First-principles data

RPBE-D3//r²SCAN+rVV10 predicts that SiHMe3 adsorbed on amorphous Si3N4 with 4.3 NH2 and 4.3 NH per nm² (coverage 0.86 per nm², reacted: split into SiC3H9 (on N) and H (on Si), 1 Si-H bond opened) (remark: not checked against measurements; one small patch, and a learned potential made the glass; the surface is metastable, as it has a lower form; other products may be lower) has a reactive adsorption energy E_ads vs. gas-phase adsorbate (more negative = stronger binding) of -0.65 eV. rev-vdW-DF2 predicts that an N,N'-dimethylacetamidinate adlayer on the (0001) surface of ruthenium (1.59 nm² cell, Me-amd: N,N'-dimethylacetamidinate) (remark: a forced packing, past saturation) has a work function at an adsorbate density of 4.4 nm⁻² of 2.68 eV and an average QTAIM (Bader) charge per adsorbate at 4.4 nm⁻² of -0.47 e.